| compound | symmetry | system | theory | result |
|---|---|---|---|---|
| LiBaInCl6 | P312 | neutral H interstitial, 27-atom cell, from the pure elements | r2SCAN | formation energy 1.85 eV |
| V₄Mo | R-3m | - | LDA | density of states within about 0.2 eV of the Fermi level 1.391 states/eV per atom |